MoSiC₂ in P6₃mc, (112̄0) face, 4.6 Å film by PBEsol => vacuum work function 4.75 eV